Simulation summary

At the HSE03 level, monoclinic ordered PbS₀.₇₅Te₀.₂₅ (space group C2/m) shows a theoretical energy band gap of 0.85 eV.

According to r²SCAN+D3(BJ), trigonal ordered Ga₀.₂₅In₀.₇₅As (space group P-3m1) (sheared by +4.5% between the [1-100] and [0001] axes) has a ΔE vs. the undeformed cell of 2.648 meV atom⁻¹ and a shearing stress (τ) of 0.832 GPa.

At the GGA-PBEsol level, orthorhombic calcium peroxide (space group Cmcm) (biaxial ε∥ = -3%, (001) plane) (remark: without LO-TO splitting) shows a highest phonon wavenumber at q = 0 (without LO–TO splitting) of 925 cm^-1.

At the r²SCAN level, tetragonal Al2 Ge1 Se1 (space group I-42d) shows a volume of 23.7 A^3/atom.

At the WC level, orthorhombic Al3 V2 Zn3 (space group C222) shows a theoretical energy band gap of 0.00 eV.

According to TM, hexagonal Au5 Mn1 (space group P-62m) (at a pressure of 3 GPa) has a net spin moment of 0.71 μB per atom.

According to r²SCAN, triclinic Ag1 Cu1 Se2 Si1 Te2 Zn1 (space group P1) has a formation energy per atom of -0.32 eV atom⁻¹.

At the GGA-PBEsol level, cubic Au1 In1 Sn1 (space group F-43m) shows an elastic stiffness constant C44 of 15.83 GPa, a VRH Poisson's ratio of 0.396, an isotropic aggregate VP of 3.128 km s⁻¹, a transverse sound velocity vt of the polycrystalline aggregate of 1.300 km s⁻¹ and a Debye temperature ΘD from the average sound velocity of 151.9 K.

According to PET-OMAD-S (machine-learned potential), tetragonal Au1 Pd2 Zn1 (space group I4/mmm) has a min. optical phonon freq. at Γ (imag. as negative) of 136.4 cm^-1.

According to GGA-PBEsol, monoclinic scandium arsenate (space group P2₁/c) has a me* of 0.51 m_0.

According to HSE, trigonal C1 N1 Si2 Zr4 (space group P-3m1) (biaxial ε∥ = -1.5%, (0001) plane) (remark: without LO-TO splitting) has a highest phonon wavenumber at q = 0 (without LO–TO splitting) of 602 cm^-1.

According to GGA-PBEsol, monoclinic Cu1 La2 O6 Y1 (space group P2/m) has a theoretical energy band gap of 0.74 eV.